Crystal  Space group  Case  Functional  Surface energy per unit area [J/m²]
iron chromium sulfide(40-1) surface  C2/m, monoclinic  S termination above Cr  r2SCAN  0.71